| formula | symmetry | case | method | remark | result |
|---|---|---|---|---|---|
| RuSi | Pm-3m | argon interstitial, Ar replaces Si and the displaced Si goes off-lattice (lowest-energy site), 8 Ru/7 Si neighbours, vs. Ar gas | PBEsol on rescaled r²SCAN geometries | not checked against measurements; the small cell strains the interstitial, raising its energy | solution energy (without zero-point energy) 13.18 eV; solution energy (with zero-point energy from r2SCAN) 13.24 eV |
| amorphous oxide with a metal composition of In:Ga:Zn = 3:1:1 | - | In atom (bonded to 6 O at 2.08 to 2.35 Å), quenched, defect-free, sample ID 7 | LAK on r²SCAN geometries | such values missed their lab check, which had only other elements; a learned potential made the glass | quadrupole coupling C_Q of ¹¹⁵In 143 MHz |
| the reaction TiI4(g) + 6 SiH3Cl(g) → TiSi2(s) + SiI4(g) + 3 SiH2Cl2(g) + 6 H2(g) | - | - | rev-vdW-DF2 | this method missed its lab check, putting depositions too far uphill | electronic reaction energy -0.49 eV; reaction free energy with each gas at 1 bar (200 °C) -1.86 eV; reaction free energy with each gas at 1 bar (300 °C) -2.11 eV; reaction free energy with each gas at 1 bar (400 °C) -2.37 eV |
| 4H-SiC | - | pair made of an arsenic-for-silicon substitution and a vanadium-for-silicon substitution, 4H polytype, charge 0, spin 1, on the hexagonal site of Si and the quasi-cubic site of Si, about Cs symmetry, nucleus: As with 4 C at 1.89 to 1.94 Å, part of the defect, 3.17 Å from the atom with the most spin | PBEsol on HSE06 geometries | - | quadrupole coupling eQVzz/h of ⁷⁵As -25.0 MHz; net spin on the atom (in its Voronoi cell) 0.021 electrons |
| amorphous GaZnO_x (Ga/Zn = 2/1) | - | Zn atom (bonded to 4 O; 3.90 Å from the defect) at an O vacancy (charge 0; the missing O was bonded to 2 Ga and 1 Zn; nearest metals Ga at 1.5 Å, Ga at 1.7 Å, Zn at 2.6 Å, Zn at 3.2 Å and Ga at 3.6 Å) | HSE06 on r²SCAN geometries | such values missed their lab check; a learned potential made the glass | quadrupole coupling C_Q of ⁶⁷Zn -13.5 MHz |
| wurtzite Al0.67Sc0.33N(0001) film sandwiched between Ti-terminated TiN(111) electrodes under short-circuit conditions | - | 8 cation planes thick, ordered alloy with zigzag chains of the rarer cation, rock-salt TiN strained to fit the film, abrupt single-domain model, with 1/3 N removed and 1/3 O added for each outermost cation at its top interface, polarized away from the top interface | PBEsol with a finer k-mesh on r²SCAN+rVV10 geometries | the same calculation in HSE06 missed its lab check; the electrode is strained by up to 5.6%; a band edge may be pinned at the Fermi level | electron barrier (interface that the polarization points away from) 0.25 eV; electron barrier (interface that the polarization points toward) 1.54 eV; hole barrier (interface that the polarization points away from) 2.70 eV; hole barrier (interface that the polarization points toward) 1.40 eV |
| MoSi2 | I4/mmm | P_{i} diffusion, via a kick-out step in which P replaces a lattice Si atom | PBEsol on rescaled r²SCAN geometries | not checked against measurements | migration barrier for diffusion along [001] (without zero-point energy) 1.43 eV; migration barrier for diffusion along [001] (with zero-point energy from r2SCAN) 1.41 eV |
| a single Mn adatom on Ir(110) | - | - | RPBE | the same calculation in r2SCAN+rVV10 missed its lab check on metal adatoms | adsorption energy from the free atom (negative if bound) -3.975 eV |
| amorphous In-Ga oxide (In:Ga = 3:1) | - | O atom (bonded to 4 In; 3.57 Å from the defect) at interstitial H (charge -1; as a hydroxyl; nearest metals In at 2.5 Å, In at 2.5 Å, In at 2.6 Å, In at 2.8 Å and In at 3.2 Å) | HSE06 on r²SCAN geometries | such values missed their lab check; a learned potential made the glass; metals trap two of the electrons, and in HSE06 such forms are almost never as stable as charge +1; includes a lasting rearrangement of the glass | quadrupole coupling C_Q of ¹⁷O -1.15 MHz |
| HfZrO4 | Pc | Al on Hf's site next to N on O's site, polar orthorhombic phase, Hf and Zr in alternate (001) planes, charge -1, spin 1/2, on the O site with 2 Hf and 1 Zr at a mean 2.11 Å, about C1 symmetry, nucleus: Zr with 6 O at 2.01 to 2.34 Å and 1 N at 2.25 Å, 2.25 Å from the atom with the most spin | DD-PBE0 on HSE06 geometries | this charge is never the stable one | quadrupole coupling eQVzz/h of ⁹¹Zr 26.2 MHz; net spin on the atom (in its Voronoi cell) -0.004 electrons |
| six-coordinate site of α-AlF3(01-12) | - | reaction Al* + 3 F* + 3 Hacnac(g) → Al vacancy + Al(acnac)3(g) + 3 HF(g) (acnac = 4-iminopent-2-en-2-olate) at a top Al atom (originally bonded to 6 F), periodic surface cell, 1.92 nm² in area | RPBE//r²SCAN+rVV10 | r2SCAN+rVV10 missed its lab check on which materials etch | overall reaction energy per atom removed 3.88 eV |
| clean Ta(110) surface | - | Zn atom (in C2H5Zn; bonded to C, and to 3 Ta of the surface) of reacted ZnEt2 (split into C2H5Zn (on Ta) and C2H5 (on Ta)), adsorbate coverage of 0.81 per nm² | RPBE ΔSCF on r²SCAN+rVV10 geometries | not checked against measurements; other products may be lower | core-level Zn 2p3/2 binding-energy shift (relative to Zn bonded to 2 C in gaseous ZnEt2, after adding the adsorbate-free surface's work function) -2.48 eV |
| polar orthorhombic (Pca21) ZrO2 with La on 6.25% of the cation sites and compensating vacancies on 1.56% of the O sites | - | (001) film at +1% biaxial strain, one quasi-random Zr30La2O63 cell, uniform polarization reversal through the tetragonal structure | r²SCAN+rVV10 | the tetragonal structure is distorted | volume per cation site (at the transition state) 35.14 Å³; theoretical band gap (at the transition state) 3.88 eV |
| fourth transition state in the aqueous cleavage of the Si-N bond of Si(NH2)(OH)2-NH2 (a cluster model of silicon nitride) by HF with HCl | - | 3 further explicit waters, etchant at 1 mol/L, its parts already together, associative path; at this point: Si-N breaks | B3LYP-D4/C-PCM | - | Si-N distance (bond to the leaving group) 3.084 Å; magnitude of the imaginary frequency 97 cm-1 |
| interphase-boundary diffusion of Li along coincidence-matched Rh(111)/Al-terminated α-Al2O3(0001) | - | 3:1 lattice match, 30° rotation, strains of -2.2% and -2.2% in Al2O3 | DFT-r2SCAN | this method missed its lab check; an idealized interface; the cell's two interfaces act on each other across the thin layer | energy of the substitutional Li above the most stable state of Li there 0.34 eV; energy of the pair of substitutional Li and a vacancy on Rh sites above the most stable state of Li there 0.62 eV; energy of the Li interstitial or interstitialcy above the most stable state of Li there 0.00 eV |
| O/TiN(111) (1 ML in bulk-continuation N sites, 1/3 of the O present as OH) | - | In atom (in C2H6In; bonded to 2 C, and to 2 O of the surface) of the adsorbed product of the step O-H* + InMe3 → O-InMe2* + CH4, adsorbate coverage of 1.08 per nm² | r²SCAN+rVV10 | an idealized termination; the product may have lower forms | bond length In-C 2.15 Å; shortest bond length In-O (to the surface) 2.25 Å; longest bond length In-O (to the surface) 2.31 Å; height above the adsorbate-free surface's top heavy atom 1.8 Å |